First-principles data

When a neutral Te vacancy (site 3 of 4) in Zn3Al2Te6 (space group R3) (33-atom cell) is calculated with AM05, the calculated widest gap near the Fermi level is 1.162 eV and the calculated gap between filled and empty levels is 1.162 eV.

When Nb2Si25C27 (space group I-4m2) (middle dopant–dopant configuration) is calculated with GGA-PBEsol (remark: doubtful: the moment doesn't fit the electron count, so bands are partly filled on this k-mesh), the calculated widest gap near the Fermi level is 1.329 eV and the calculated gap between filled and empty levels is 0.000 eV.

When BaSnF6 (space group Fm-3m) is calculated with HSE06+SOC, the calculated widest gap near the Fermi level is 8.117 eV and the calculated gap between filled and empty levels is 8.117 eV.

We ran GGA-PBEsol on a neutral Sr vacancy (12-fold site) in BaSr8As6 (space group R-3) (30-atom cell) and found that its calculated widest gap near the Fermi level is 0.741 eV and its calculated gap between filled and empty levels is 0.000 eV.

When a substitutional Ir impurity at the Sc site (Ir_Sc) in 2H-ScCuO2 (on 1 of 8 sublattice sites) is calculated with r²SCAN, the calculated widest gap near the Fermi level is 2.201 eV and the calculated gap between filled and empty levels is 2.201 eV. When undoped ScCuO2 (phase not stated) is measured, the optical gap is 3.3 eV.

We ran MS-PBEl on wolframite-type InVO4 (space group P2/c) and found that its calculated widest gap near the Fermi level is 1.980 eV and its calculated gap between filled and empty levels is 1.980 eV.

We ran HSEsol on a substitutional Si impurity at the P site (Si_P) (site 2 of 2) in Cu3P2O8 (space group R3) (on 1 of 4 sublattice sites) (remark: not the ground state; doubtful) and found that its calculated widest gap near the Fermi level is 2.397 eV.

We ran LDA on a neutral Pt-on-S antisite defect (Pt_S) in SnPt2S2Se4 (space group C2/m) (27-atom simulation cell) and found that its calculated widest gap near the Fermi level is 0.695 eV and its calculated gap between filled and empty levels is 0.695 eV.

When a neutral Al-on-In antisite defect (Al_In) (site 2 of 2) in In6AlSb7 (space group R3) (42-atom simulation cell) is calculated with r²SCAN, the calculated widest gap near the Fermi level is 0.340 eV and the calculated gap between filled and empty levels is 0.340 eV.

We ran GW (G0W0 from HSE06) on Bi3O4Br (space group P4/mmm) and found that its calculated widest gap near the Fermi level is 1.866 eV and its calculated gap between filled and empty levels is 1.866 eV.

When MgCrGaS4 (space group Imma) is calculated with HSE06, the calculated widest gap near the Fermi level is 1.961 eV, the calculated gap between filled and empty levels is 1.961 eV and the largest spin moment on one atom is 2.969 μB.

We ran HSE06 on a substitutional Sb impurity at the P site (Sb_P) (site 1 of 5) in In5AlP5As (space group Cm) (on 1 of 15 sublattice sites) and found that its calculated widest gap near the Fermi level is 1.404 eV and its calculated gap between filled and empty levels is 1.404 eV.